Simulation summary

* monoclinic HfO2 (P21/c), W on Hf's site, in its lowest form at each charge: HSE06 hybrid DFT (remark: the supercell may bias an open shell's anisotropy; not checked against measurements) thermodynamic transition level ε(+1/0) relative to the valence band maximum at a hydrostatic volumetric strain of -1.5% 3.509 eV, thermodynamic transition level ε(+1/0) relative to the valence band maximum at a hydrostatic volumetric strain of +1.5% 3.443 eV, (+1/0) charge transition level above the VBM at -2% biaxial strain in the (001) plane 3.663 eV, (+1/0) charge transition level above the VBM at +2% biaxial strain in the (001) plane 3.336 eV, thermodynamic transition level ε(+1/0) relative to the valence band maximum, uniaxial stress along [100] giving -1% strain 3.524 eV, thermodynamic transition level ε(+1/0) relative to the valence band maximum, uniaxial stress along [100] giving +1% strain 3.412 eV
* 3C-carborundum (F-43m, cubic), boron at the carbon position next to an interstitial hydrogen atom (B_C–H_i), in its lowest form at each charge: HSE06 hybrid DFT (remark: not checked against measurements) thermodynamic transition level ε(+1/0) relative to the valence band maximum at a hydrostatic volumetric strain of -1.5% 0.024 eV, thermodynamic transition level ε(+1/0) relative to the valence band maximum at a hydrostatic volumetric strain of +1.5% 0.016 eV